{"compound": "splitting of a free ZnHF molecule into neutral ZnF and H fragments", "method": "PBE0-D3(BJ)//ωB97X-D3(BJ)", "remark": "not checked against measurements", "bond strength (BDE, 0 K) [eV]": 3.31}
{"compound": "gas-phase dissociation AlMeCl2 → AlCl2 + CH3", "method": "r2SCAN-D4//ωB97X-D3(BJ)", "remark": "not checked against measurements", "bond strength (BDE, 0 K) [eV]": 3.29}